compound	space group	case	functional	remark	result
Ga2AsSb	P-4m2	+0.75% biaxial strain parallel to (001)	PET-OMAD-S+D3(BJ) (machine-learned potential)	-	energy relative to the unstrained cell 0.684 meV/atom; mean in-plane stress, positive in tension 0.591 GPa
CdIn2SnO6	R3	+3% uniaxial strain parallel to [1-100]	PBEsol	-	energy relative to the unstrained cell 5.774 meV/atom; uniaxial stress, positive in tension 4.798 GPa
In3Al4P7	R3m	uniaxial ε_[1-100] = +3.6%, ε_⊥ = 0	PBEsol	-	energy relative to the unstrained cell 11.89 meV/atom; uniaxial stress, positive in tension 4.609 GPa
B19 TiPt	-	shear strain of +3.38% between the [100] and [010] directions	PET-OMat-S (machine-learned potential)	-	energy relative to the unstrained cell 3.238 meV/atom; shear stress 1.957 GPa
ScZrRuPt	F-43m	+2% biaxial strain in the (001) plane	MS2	doubtful	energy relative to the unstrained cell 0.320 meV/atom
MgTlBiCl6	P312	+2.4% biaxial strain in (11-20), no Poisson relaxation	PBEsol	-	energy relative to the unstrained cell 4.029 meV/atom; mean in-plane stress, positive in tension 0.835 GPa
InGa2Te2Se	Cm	-3% biaxial strain parallel to (001)	r²SCAN+rVV10	-	energy relative to the unstrained cell 8.860 meV/atom; mean in-plane stress, positive in tension -1.413 GPa
Hg2SeTe	P3m1	+1.5% uniaxial strain parallel to [1-100]	PBEsol	-	energy relative to the unstrained cell 0.726 meV/atom; uniaxial stress, positive in tension 0.539 GPa
CsSnF2Br	Cm	uniaxial ε_[010] = +1.5%, ε_⊥ = 0	PBEsol+D3(BJ)	-	energy relative to the unstrained cell 0.313 meV/atom; uniaxial stress, positive in tension 0.462 GPa
C40 CrSi2	P6_222	-1% biaxial strain parallel to (0001)	SCAN	-	energy relative to the unstrained cell 3.029 meV/atom; mean in-plane stress, positive in tension -4.727 GPa
BaSr3Co2Pd2N2	Fmmm	-0.5% biaxial strain in the (010) plane	PET-MAD-S 1.6 (machine-learned potential)	-	energy relative to the unstrained cell 0.728 meV/atom; mean in-plane stress, positive in tension -1.132 GPa
CsKNa2Te2	P4mm	+2.4% biaxial strain in (110), no Poisson relaxation	PBEsol	-	energy relative to the unstrained cell 4.927 meV/atom; mean in-plane stress, positive in tension 0.831 GPa
GaAl2As3	I-4m2	-1.2% biaxial strain parallel to (110)	PBEsol	-	energy relative to the unstrained cell 2.384 meV/atom; mean in-plane stress, positive in tension -1.370 GPa
GeS	P3m1	-1% biaxial strain in the (0001) plane	rev-vdW-DF2	-	energy relative to the unstrained cell 1.153 meV/atom; mean in-plane stress, positive in tension -0.806 GPa
CaBi	P6_3/mmc	-1.6% biaxial strain parallel to (0001)	PBEsol	doubtful	energy relative to the unstrained cell 4.559 meV/atom
Ca6S5Se	C2/m	-3% uniaxial strain parallel to [100]	r²SCAN	-	energy relative to the unstrained cell 6.380 meV/atom; uniaxial stress, positive in tension -2.867 GPa